compound; symmetry; case; method; remark; density of states within about 0.2 eV of the Fermi energy [states/eV per atom]
Sc6GeTe5(010) surface; #12; 6.1 Å thick layer; DFT-PBEsol; -; 0.592
HfNbCoSi2(010) surface; #12; 5.7 Å thick layer; r2SCAN+rVV10; -; 0.778
BaZrIr(100) surface; #129; 7.0 Å thick layer; vdW-DF3-opt1; -; 1.548
Nb2Te3; #12; -; DFT-r2SCAN; doubtful: it relaxed to a cell whose proportions differ from the given one's by over 8%; 0.439